Calculated properties

IGZO (InGaZnO4) (#10), nearest-neighbor N_O–v_O pair, cation-ordered, O sites with 2 Ga + 2 Zn (mean 2.03 Å) and 3 In + 1 Zn (mean 2.12 Å) neighbours, moment 1 μB in charge state +2 and 0 μB in charge state +1, metastable configuration at charge +1 by HSE06 + one-dimensional multiphonon theory (remark: the pair isn't bound at some charges; such values missed their lab check badly, and real capture can be far faster) -> direct multiphonon hole capture cross-section at 150 K, charge state +1 1.1e-20 cm², direct multiphonon hole capture cross-section at 450 K, charge state +1 6.3e-19 cm², hole trapping coefficient at 300 K via direct multiphonon emission, trap charge state +1 prior to capture 1.4e-12 cm³/s, apparent activation energy Eσ for hole capture at charge +1, from the cross-section near 300 K 0.09 eV
4H-silicon carbide (#186), Co_Si defect, at a hexagonal (h) Si lattice site, total spin moment 1 μB in the 0 charge state and 2 μB in the -1 charge state, a metastable rather than ground state in the -1 charge state by HSE06 + one-dimensional multiphonon theory (remark: from an extrapolated curve; other routes probably dominate; such values missed their lab check badly, and real capture can be far faster) -> direct multiphonon hole capture cross-section at 150 K, charge state -1 7.3e-18 cm², direct multiphonon hole capture cross-section at 450 K, charge state -1 9.3e-18 cm², hole trapping coefficient at 300 K via direct multiphonon emission, trap charge state -1 prior to capture 5.6e-11 cm³/s, apparent activation energy Eσ for hole capture at charge -1, from the cross-section near 300 K 0.01 eV